Calculated properties

| crystal | case | functional | remark | lower limit of the common logarithm of the Cu(111)-to-SiO2 uptake-rate ratio at 350 °C | upper limit of log10(R_Cu(111)/R_SiO2) for uptake at 350 °C |
|---|---|---|---|---|---|
| bare Cu(111) vs. a-SiO2 (4.1 OH/nm²) | initial uptake of dicarbonyl(methylcyclopentadienyl)(nitrosyl)molybdenum with no inhibitor, precursor pressure of 10 Pa | transition-state theory on r2SCAN+rVV10 (no better than guessing on published processes) | this method missed its lab check on sticking probabilities; first steps on ideal surfaces, not a film's selectivity; one patch of a glass that a learned potential made; the limits are for a further step that takes 1 s or no time; the slab has a lower form; this approach missed its lab check on selectivity | 9.3 | 10.6 |